Simulation summary

Task: estimate the PBEsol result for the ordered GaP₀.₂As₀.₆Sb₀.₂ (112̄0) surface (#160) (film 6.1 angstroms in thickness).
Answer: ionization potential 5.00 eV

Task: estimate the HSE06 result for the CdPb₂Te₃ (101̄0) surface (#164) (film 11.6 angstroms in thickness).
Answer: ionization potential 5.06 eV

Q: What does HSE06+D3(BJ) give for an atomically thin sheet of Cl₆Cu₂Mo (#146) (1L)?
A: The ionization potential is 6.83 eV.

Task: estimate the rVV10 result for an atomically thin sheet of F₆InRh (#12) (3L).
Answer: ionization potential 7.52 eV

Task: estimate the PBEsol result for the AuBaBiSe₃ (001) surface (#11) (film 9.1 angstroms in thickness).
Answer: ionization potential 5.05 eV

Q: What does TASK give for an atomically thin sheet of sodium hexachloropalladate(IV) (#148) (4L)?
A: The ionization potential is 8.23 eV.

Q: What does PBEsol give for the BLaS₃ (100) surface (#11) (film 15.1 angstroms in thickness)?
A: The ionization potential is 5.47 eV.

Q: What does optB88-vdW give for the As₂InRbZn (100) surface (#12) (film 20.2 angstroms in thickness)?
A: The ionization potential is 3.96 eV.

Task: estimate the r2SCAN result for the lead dioxide (100) surface (#62) (film 8.1 angstroms in thickness).
Answer: ionization potential 7.17 eV

Q: What does PBEsol give for the AgBrH₃N (010) surface (#11) (film 8.9 angstroms in thickness)?
A: The ionization potential is 5.21 eV.

Q: What does HSE06@PBE give for an atomically thin sheet of CdCl2-type cadmium bromide (5L)?
A: The ionization potential is 7.96 eV.

Q: What does r2SCAN give for the dibarium silicide (001) surface (#62) (film 10.0 angstroms in thickness)?
A: The ionization potential is 2.01 eV.

Task: estimate the r2SCAN result for the Ba₂H₆Os (111) surface (#225) (film 9.2 angstroms in thickness).
Answer: ionization potential 2.61 eV

Task: estimate the r2SCAN result for the tristrontium dibismuthide (112̄0) surface (#164) (film 8.4 angstroms in thickness).
Answer: ionization potential 3.47 eV

Q: What does PBEsol give for the (110) surface of Ga2AsSb (I-42d) (6.3 Å film)?
A: The ionization potential is 4.74 eV.

Q: What does BEEF-vdW give for the CdCu₂S₂Se₂Si (110) surface (#42) (film 11.1 angstroms in thickness)?
A: The ionization potential is 5.75 eV.

Q: What does r2SCAN+SOC give for the ordered Ga₀.₆Al₀.₄P₀.₈Sb₀.₂ (112̄0) surface (#160) (film 7.9 angstroms in thickness)?
A: The ionization potential is 5.30 eV.

Q: What does HLE17 give for the ordered Mg₀.₅Zn₀.₅Se (100) surface (#31) (film 8.2 angstroms in thickness)?
A: The ionization potential is 7.47 eV.

Task: estimate the HSE06 result for the AgGaSTe (010) surface (#9) (film 8.4 angstroms in thickness).
Answer: ionization potential 5.94 eV

Task: estimate the optB86b-vdW result for the ordered InP₀.₆As₀.₄ (100) surface (#5) (film 18.8 angstroms in thickness).
Answer: ionization potential 4.49 eV

Task: estimate the HSE06 result for the (11-20) surface of InAl3P2Sb2 (R3m) (6.3 Å film).
Answer: ionization potential 5.50 eV

Task: estimate the HSE06 result for the (11-20) surface of InB3N4 (P3m1) (4.1 Å film).
Answer: ionization potential 5.55 eV

Task: estimate the PBEsol+D3(BJ) result for the ordered SrSe₀.₈Te₀.₂ (100) surface (#87) (film 19.9 angstroms in thickness).
Answer: ionization potential 4.24 eV

Q: What does HSE06 give for the (10-10) surface of Rb2NaRhCl6 (P-3m1) (12.0 Å film)?
A: The ionization potential is 6.53 eV.

Task: estimate the r2SCAN result for the Au₂BaGeTe₄ (010) surface (#23) (film 4.0 angstroms in thickness).
Answer: ionization potential 5.39 eV

Task: estimate the HISS result for an atomically thin sheet of PdSe₄Sn (#12) (2L).
Answer: ionization potential 6.25 eV

Q: What does PBEsol give for the In₃N₂P (100) surface (#44) (film 5.6 angstroms in thickness)?
A: The ionization potential is 5.14 eV.

Q: What does BLYP give for substitutional tin on the silicon site (Sn_{Si}) in a sheet of silicon ditelluride (1 of 8 replaced) (remark: doubtful)?
A: The ionization potential is 4.94 eV.

Q: What does OFR2 give for the (100) surface of BaMgO2 (P4/nmm) (9.8 Å film)?
A: The ionization potential is 3.96 eV.

Task: estimate the r2SCAN+D3(BJ) result for a sheet of RhTeBr (P3m1) (3 layers) (remark: doubtful).
Answer: ionization potential 4.03 eV

Task: estimate the PBEsol result for a (112̄0)-oriented film of Mg₂PbS₃ (roughly 8 angstroms thick, using the ordered phase's crystallographic axes).
Answer: ionization potential 4.82 eV

Task: estimate the rVV10 result for an atomically thin sheet of tungsten ditelluride (#187) (2L).
Answer: ionization potential 4.83 eV